Computed values

GaAl₃PAs₃ in Pm, #6 by DFT-LDA => enthalpy of formation -0.5 eV per atom